Within r²SCAN-D4//ωB97X-D3(BJ), the gas-phase electron-impact dissociative ionization e + Ni(CO)2(OH2) → Ni(CO)(OH2)⁺ + CO + 2e (remark: not checked against measurements; the double hybrid and the other functionals disagree) is found to have a thermochemical threshold Eth(0 K) of 8.81 eV.

S substituting for Co at the coincidence interface of Si-terminated CoSi2(111) with Ta-terminated WC-type TaN(0001) (solute at an Co site, 0.7 Å from the interface plane, 0.86 nm² of interface per solute atom, matching 7:12 surface unit cells, rotated 10.9°, TaN at -2.2% and -2.2% strain) was studied in r²SCAN (remark: not checked against measurements; an idealized interface, with no sites tried inside the TaN), where its segregation energy relative to a substitutional site in bulk CoSi2 (negative = favorable segregation) equals 1.31 eV.

The etch step (*O)2SiF2 + H2S(g) → (*O)SiF2(SH) + *OH (H2S breaking the Si-O back bond; once the site has reacted with 1 HF) on α-cristobalite SiO2(101) with 4.9 single silanols per nm² (1.63 nm² cell) was studied in r²SCAN+rVV10 (remark: charges from the smooth valence density), where its q_Bader(reacting Si) at the TS equals 3.16 e, its q_Bader(reacting O) at the TS equals -1.52 e, its q_Bader(reacting S) at the TS equals -0.43 e and its q_Bader(reacting H) at the TS equals 0.43 e.

Within ωB97M-V//ωB97X-D3(BJ), gaseous ReS (name: rhenium monosulfide) (remark: a ground state's spin is unsure) is found to have an E_elec(S = 3/2) − E_elec(S = 5/2) of 0.11 eV.

Within r²SCAN + T-matrix, Sb substituting for Ga (Sb_Ga) in gallium monoarsenide (GaAs) (charge state +1, 1 unpaired electron) (remark: not checked against measurements; the defect's scattering is probably a little low; a weak resonance can come from the cell's size; leaves out scattering by the defect's spin or reorientation) is found to have a resonance frequency for phonon scattering of 1.4 THz.

Within ωB97M(2) with measured sublimation enthalpies, the reaction Ir(CH2CHCH2)(CO)3(g) → Ir(s) + 1/2 CH3CHCH2(g) + 1/2 CH2CCH2(g) + 3 CO(g) (remark: the same calculation in ωB97M-V missed its lab check) is found to have a ΔrH(298 K) of 2.31 eV.

Tricarbonyl(1,3-cyclohexadiene)ruthenium adsorbed on a full inhibitor layer of butanal (bound by butanal → C4H7O* + ½ H2; 5.6 per nm²), less one molecule per cell, on pristine TiN(100) (1.78 nm² periodic slab model) was studied in r²SCAN+rVV10 (remark: not checked against measurements; its electronic state is in doubt), where its molecular E_ads, negative for exothermic adsorption equals -0.63 eV.

Within r²SCAN on HSE06 geometries, interstitial H in monoclinic ZrO2 (P21/c) (charge 0, spin 1/2, about C1 symmetry, nucleus: Zr with 7 O at 2.05 to 2.30 Å, 5.71 Å from the atom with the most spin) (remark: this charge is never the stable one) is found to have an atomic spin population (Voronoi partitioning) of 0.010 electrons.

one Au adatom on free-standing monolayer 1H-MoS2 with a 21.8° pentagon/heptagon tilt grain boundary (Mo-Mo bonded) was studied in rev-vdW-DF2 on r²SCAN+rVV10 geometries (remark: the same calculation in r2SCAN+rVV10 missed its lab check), where its adsorption energy at the most stable site, relative to the isolated atom (positive = bound) equals 2.26 eV, its saddle-point energy for passing through, measured from the free-atom limit equals -0.13 eV, its relative energy of the deepest site (zero: adatom on pristine sheet) equals -1.36 eV and its energy at the through-sheet saddle point with respect to an adatom on the defect-free sheet equals 0.77 eV.

electron-attachment-induced CO loss from gas-phase Ni(CO)2 giving Ni(CO)⁻ was studied in ωB97M-V//ωB97X-D3(BJ) (remark: not checked against measurements), where its thermochemical threshold Eth(0 K) equals 1.32 eV.

Within transition-state theory on optB88-vdW//r²SCAN+rVV10, methoxo(methyl)bis(methylcyclopentadienyl)hafnium adsorbed on a full inhibitor layer of butylphosphonic acid (bound by BuPO3H2 → PC4H10O3* + ½ H2; 5.7 per nm²) on bare (0001) face of ruthenium (cell footprint 1.57 nm², gas pressure set to 10 Pa) (remark: not checked against measurements; the reference layer relaxed to a lower form; with estimated vibrations) is found to have a log₁₀ of the equilibrium fractional surface coverage of the undissociated molecule at 250 °C, reactions excluded of -7.1.

Within PBEsol ΔSCF on r²SCAN+rVV10 geometries, a Zr atom (bonded to 4 Br, and to 3 Cu of the surface) of intact adsorbed ZrBr4 on adsorbate-free Cu (111) facet (1.14 nm⁻² coverage) (remark: its lab check passed, but had no case like this; its calibration, in a metal, may not carry over; less sure for a transition metal in a compound) is found to have a Zr 3d5/2 core-level binding energy relative to EF (calibrated against one experimental peak) of 180.27 eV.

Within r²SCAN, an O atom (neighbours Ga at 1.89 Å (which has 4 O), Zn at 2.06 Å (4 O), Zn at 2.08 Å (3 O), In at 2.17 Å (5 O); 2.83 Å from the defect) at interstitial H (charge -1; as H on metal; nearest metals Zn at 1.6 Å, Zn at 1.7 Å, Zn at 3.0 Å, Ga at 3.1 Å and Zn at 3.2 Å) in amorphous InGaZnO4 (a-InGaZnO4) (remark: such values missed their lab check; a learned potential made the glass; usually not the lowest form at this charge) is found to have a ¹⁷O quadrupolar coupling constant C_Q of 2.53 MHz and an electric field gradient asymmetry parameter of 0.50.

Within RPBE//rev-vdW-DF2, SiH3SiH2(ads) → SiH3(ads) + SiH2(ads) on mixed-terminated (Ni/Si) NiSi(111) (remark: the saddle has no imaginary mode on a rigid slab; an earlier saddle may be higher) is found to have a forward activation barrier from the adsorbed reactant of 0.30 eV.

Within RPBE, C at the asymmetric 61.9° grain boundary (1 -5 5)/(-7 -1 1) (Σ17) in bcc Mo (lowest-energy decoration found, 2.82 solute atoms per nm²) (remark: not checked against measurements) is found to have an average segregation energy per solute atom, referenced to the solute's most stable site in bulk Mo (negative = bound) of -2.07 eV.

Within r²SCAN-D4//ωB97X-D3(BJ), the gas-phase dissociative electron attachment e⁻ + TiCl3(StBu) → TiCl3⁻ + StBu (remark: not checked against measurements) is found to have a thermochemical threshold Eth(0 K) of 1.14 eV.